First-principles data

Q: What does r²SCAN+rVV10 give for BaAgTeF in P4/nmm, #129?
A: The formation energy is -2.2 eV/atom.

Q: What does HSEsol give for K2MoCl4 in P4/mmm?
A: The largest atomic moment is 0.74 μB and the magnetisation is 0.00 T.